1. Ir2MnV (P4/mmm): WC near-Fermi-level density of states (DOS, window half-width ≈ 0.2 eV) 0.795 states/eV per atom, average electron speed at the Fermi level 4.298 10⁵ m/s, spin polarization near E_F -33.42 %, maximum atom-resolved spin moment 1.996 μ_B
2. TaNiPt (C2/m), +3% biaxial strain in the (001) plane: DFT (r2SCAN) unit-cell parameter a 4.836 Å, b 8.489 Å, cell parameter along the c axis 8.916 Å, density 15.78 g cm⁻³, mean nearest-neighbour distance 2.566 Å, distance from tantalum to the closest atom in its first coordination shell 2.490 Å
3. NbAlPb2O6 (Fm-3m), [110] axis strained uniaxially by +2.4%: DFT (PBEsol) volume per atom 12.1 Å³/atom
4. Mo4ZrHfO16 (C2), at 20 GPa: DFT (r2SCAN) (remark: doubtful) average electron effective mass 2.23 m_0
5. B6PBi3Sb2 (P3m1), [1-100] axis strained uniaxially by +0.8%: DFT (PBEsol) strain energy 0.612 meV atom⁻¹, uniaxial stress (+ tensile, − compressive) 1.396 GPa
6. Y3Sc3C2 (C2/m), C2/m order with 61% unlike pairs: r2SCAN+SOC near-Fermi-level density of states (DOS, window half-width ≈ 0.2 eV) 1.076 states/eV per atom, ΔE relative to the C2 configuration -14.47 meV atom⁻¹
7. hcp Ta (P63/mmc): AM05 near-Fermi-level density of states (DOS, window half-width ≈ 0.2 eV) 1.224 states/eV per atom, average electron speed at the Fermi level 5.216 10⁵ m/s
8. Ga4AlNAs4 (R3m): DFT (PBEsol) volume per atom 20.1 Å³/atom